Simulation summary

Within HSE, Zn2HfCl8 (C2/m) is found to have a computed least direct gap of 4.83 eV, a computed band gap with spin-orbit coupling of 4.79 eV and a computed least direct gap with spin-orbit coupling of 4.82 eV.
RhFeMnSi (F-43m) was studied in r²SCAN, where its formation energy equals -0.42 eV per atom.
Fe4TiHf (P-3m1) was studied in r²SCAN, where its states at the Fermi level equals 0.50 per eV per atom.
ZnMg2CaF8 (Cmmm) was studied in r²SCAN + spin-orbit coupling, where its valence spin splitting equals 0.00 meV, its valence spin splitting coefficient α equals 0.00 eV Å, its conduction spin splitting equals 0.00 meV and its conduction spin splitting coefficient α equals 0.00 eV Å.